With DD-PBE0 on HSE06 geometries, we obtain for a pair made of a Mg-on-Si substitution and a Ti-on-Si substitution (MgSi–TiSi) in 4H-SiC (P6_3mc) (4H polytype, charge 0, spin 1, on the quasi-cubic site of Si and the quasi-cubic site of Si, about C1 symmetry, nucleus: Si with 4 C at 1.85 to 1.88 Å, 1.85 Å from the atom with the most spin) (remark: the ground state is unsure) a N↑ − N↓ in the atom's Voronoi cell of 0.002 electrons.
Calculations on Al on Si's site next to a vacancy of O in ZrSiO4 (I41/amd) (charge +2, spin 1/2, about C1 symmetry, nucleus: Si with 4 O at 1.61 to 1.68 Å, 3.31 Å from the atom with the most spin) with r²SCAN on HSE06 geometries yield a N↑ − N↓ in the atom's Voronoi cell of 0.000 electrons.
With PBEsol on HSE06 geometries, we obtain for Si on N's site next to Ti on Si's site in β-Si3N4 (P63/m) (charge +2, spin 3/2, on the N site with 3 Si at a mean 1.74 Å, about Cs symmetry, nucleus: Si with 4 N at 1.73 to 1.75 Å, 4.14 Å from the atom with the most spin, mean of 2 alike) (remark: the ground state is unsure) a N↑ − N↓ in the atom's Voronoi cell of 0.009 electrons.
Calculations on Zn on La's site in hexagonal La2O3 (P-3m1) (charge +2, spin 3/2, about C3v symmetry, nucleus: La with 7 O at 2.30 to 2.70 Å, 2.7 Å from the atom with the most spin, mean of 3 alike) with HSE06 (remark: a lower, rearranged state exists; the ground state is unsure) yield a N↑ − N↓ in the atom's Voronoi cell of 0.012 electrons, a s-projected spin magnetization within the atom's PAW sphere of 0.001 electrons, a p-projected spin magnetization within the atom's PAW sphere of 0.011 electrons, an atomic d spin population ρd (PAW sphere) of -0.003 electrons and a Nf↑ − Nf↓ in the atom's PAW sphere of 0.003 electrons.